Calculated properties

With ωB97M-V//ωB97X-D3(BJ), we obtain for the gas-phase dissociative electron attachment e⁻ + TiF2(NMe2) → TiF(NMe2)⁻ + F (remark: not checked against measurements) a thermochemical threshold energy at 0 K of 5.89 eV.
Calculations on an In atom (with a share of the trapped electrons; neighbours O at 2.04, 2.21, 2.39 and 2.39 Å; H at 1.89 Å; nearest metal Ga at 2.68 Å; 1.74 Å from the defect) at an O vacancy holding one H (charge -1; as H on metal; the missing O was bonded to 3 In and 1 Ga; nearest metals Ga at 1.6 Å, In at 1.7 Å, In at 2.3 Å, In at 2.5 Å and Ga at 3.7 Å) in amorphous In-Ga-Zn oxide (In:Ga:Zn = 3:2:1) with LAK on r²SCAN geometries (remark: such values missed their lab check, which had only other elements; a learned potential made the glass; it may ionize in a larger cell; metals trap two of the electrons, and in HSE06 such forms are almost never as stable as charge +1; the sign means little, as η is near 1) yield a quadrupole coupling C_Q of ¹¹⁵In of 229 MHz and a field-gradient asymmetry η of 0.90.
With ωB97M(2)//PBE0-D3(BJ), we obtain for the gas-phase reaction MoMe6 + H2O → MoMe5(OH) + CH4 (remark: not checked against measurements; the barrier from the reactants' complex may be much higher) an activation enthalpy at 298 K (one step, from separated reactants) of 50.9 kJ/mol.
Calculations on the removal of one surface atom as H2O(g) on restructured a-SiO2 with F after adsorption of 5.5 HF molecules per nm² (1.45 nm² cell) with RPBE//r²SCAN+rVV10 (remark: not checked against measurements; a rebuilt layer, which a real surface needn't reach; an upper bound; one patch of a glass that a learned potential made) yield a removal energy (at the easiest site found, with any ligands taken from the surface) of 0.35 eV.